DFT results

crystal	space group	case	method	remark	result
OsN3O3Br	P63mc	-	PET-MAD-S 1.6+D3(BJ) (machine-learned potential)	-	volume 18 Å³ per atom
BeCdHg₄Zn₂Te₈	Cm	-	r2SCAN meta-GGA	-	volume 32 Å³ per atom
bcc cobalt	-	-	rSCAN	doubtful: it includes the strain energy of another functional's geometry	energy relative to the Pm-3n structure -80.21 meV/atom
La₃Ru₂Si₃	C2/m	-	PBEsol+DMFT	-	largest lasting moment of a d shell in the paramagnet 0.058 μB; largest instantaneous moment of a d shell 1.447 μB; mass enhancement of the quasiparticles 1.044
C6Cl8O4	P-1	-	rVV10	doubtful	mean electron effective mass 5.72 electron masses
PtAgSn₆	R3̄	-	DFT (PBEsol)	-	density of states within about 0.2 eV of the Fermi level 0.447 states/eV per atom
Sr₂SeI₂	P3̄m1	-	rev-vdW-DF2	-	volume 39 Å³ per atom
Y₃ScO₆	R3	under uniaxial strain of -0.8% in the [0001] direction	HSE06 hybrid DFT	-	theoretical smallest direct gap 6.236 eV; energy relative to the unstrained cell 0.427 meV/atom; uniaxial stress, positive in tension -1.246 GPa
B-type yttrium oxide	-	-	DFT-LDA	-	hole mass (harmonic mean over directions) 1.272 m_e
YCuPb	P6₃/mmc	-	DFT (PBEsol)	-	volume 22 Å³ per atom
BaMgAg₂As₂O₈	P3̄	-	N12	-	bulk modulus 90 GPa
Ca₂HgO₃	P3̄m1	-	GW (G₀W₀@r²SCAN)	-	theoretical band gap 2.7 eV